Computed values

| compound | space group | system | functional | remark | result |
|---|---|---|---|---|---|
| YZnIn6 | P4/mmm | - | DFT-LDA | - | DOS within ~0.4 eV of E_F 0.505 states/eV per atom |
| WMoS4 | - | neutral Mo vacancy in a sheet, 24-atom cell | DFT (r2SCAN) | - | electron affinity χ 5.68 eV |
| rhombohedral NiMn3Se6 | R-3, No. 148 | - | DFT (r2SCAN) | doubtful: it includes the strain energy of another functional's geometry | ΔE_f -0.60 eV per atom |
| trigonal ordered Zr0.25Ti0.75V2 | P3m1, No. 156 | substitutional Ta impurity at the Ti site (next to 1 Ti, 12 V and 3 Zr), 1 of 9 replaced | hybrid DFT (HSE06) | - | energy of substitution -0.89 eV |
| hexagonal RhSc6As2 | P-62m, No. 189 | (10-10) face, 12.7 Å thick film | hybrid DFT (HSE06) | doubtful: it includes the strain energy of another functional's geometry | surface energy σ 0.85 J/m² |
| rhombohedral Cu7Ag2 | R-3, No. 148 | - | DFT (r2SCAN) | - | DOS within ~0.4 eV of E_F 0.284 states/eV per atom |
| hexagonal PtRh3 | P63/mmc, No. 194 | (0001) face, 8.8 Å thick film | TASK | - | DOS within ~0.2 eV of E_F 1.960 states/eV per atom |
| tetragonal GdB4 | P4/mbm, No. 127 | substitutional C impurity at the B site (site 3 of 3), 1 of 32 replaced | DFT (PBEsol) | - | unit cell dimension a 7.063 Å; c-axis lattice parameter 4.014 Å; average nearest-neighbor distance at the 5-coordinate dopant site 1.708 Å; volume change per atom -0.724 % |
| triclinic Al5InP2As4 | P1, No. 1 | - | hybrid DFT (HSE06) | - | calculated largest energy gap near the Fermi level 2.311 eV; calculated occupied-unoccupied gap 2.311 eV |
| tetragonal BiPd6La | P4/mmm, No. 123 | neutral Pd interstitial, supercell size: 32 atoms, reference: pure elements | PET-OMAD-S (machine-learned potential) | - | E_form 1.58 eV |
| monoclinic SnLi2GeS4 | Cm, No. 8 | substitutional Ga impurity at the Sn site, 1 of 4 replaced | DFT (r2SCAN) | doubtful | calculated largest energy gap near the Fermi level 0.629 eV |
| orthorhombic H3InNF3 | Aem2, No. 39 | - | DFT (r2SCAN) | - | crystallographic density D_x 3.613 g/cc; average nearest-neighbor distance ⟨d_NN⟩ 1.529 Å; unit cell dimension a 5.946 Å; b-axis length 5.928 Å; c-axis lattice parameter 9.848 Å; average distance from In to its 6 nearest neighbors 2.105 Å |